Calculated properties

## Si3Ge2Sn in Cm, (010) surface, 4.0 Å film, hydrogen-capped
PET-OMat-S (machine-learned potential) results
surface energy referenced to the bulk and molecular H2: 0.154 J/m2

## GeSi5(010) surface in Pmn2_1, no. 31, 11.6 Å film, hydrogen-capped
DFT-r2SCAN results
surface energy referenced to the bulk and molecular H2: 0.232 J/m2

## ordered Si0.5Sn0.5(10-10) surface in P-3m1, no. 164, 11.0 Å film, hydrogen-capped
DFT-PBEsol results
surface energy referenced to the bulk and molecular H2: 0.283 J/m2

## SnGe2(001) surface in I4_1/amd, no. 141, 13.5 Å film, hydrogen-capped
DFT-PBEsol results
surface energy referenced to the bulk and molecular H2: 0.467 J/m2

## Sn3Ge2Si(010) surface in Cm, no. 8, 6.4 Å film, hydrogen-capped
PET-OMAD-S (machine-learned potential) results
surface energy referenced to the bulk and molecular H2: 0.374 J/m2

## ordered Ge0.8Si0.2(100) surface in C2/m, no. 12, 17.2 Å film, hydrogen-capped
DFT-r2SCAN results
surface energy referenced to the bulk and molecular H2: 0.473 J/m2

## Si (silicon) in C2/m, no. 12, (110) facet, 10.8 Å film, hydrogen-capped
rVV10 results
remark: doubtful: it includes the strain energy of another functional's geometry
surface energy referenced to the bulk and molecular H2: 0.141 J/m2

## Ge in P42/mnm, (110) surface, 9.2 Å film, hydrogen-capped
PET-MAD-S 1.6+D3(BJ) (machine-learned potential) results
surface energy referenced to the bulk and molecular H2: 0.419 J/m2

## ordered Sn0.25Ge0.75(110) surface in Pmm2, no. 25, 7.1 Å film, hydrogen-capped
DFT-HSE06 results
remark: doubtful: it includes the strain energy of another functional's geometry
surface energy referenced to the bulk and molecular H2: 0.417 J/m2

## Ge2Si(100) surface in P2_1, no. 4, 11.7 Å film, hydrogen-capped
DFT-r2SCAN results
surface energy referenced to the bulk and molecular H2: 0.257 J/m2

## SnGe4C in I-4m2, (100) surface, 3.8 Å film, hydrogen-capped
r2SCAN+SOC results
remark: doubtful: it includes the strain energy of another functional's geometry
surface energy referenced to the bulk and molecular H2: -0.058 J/m2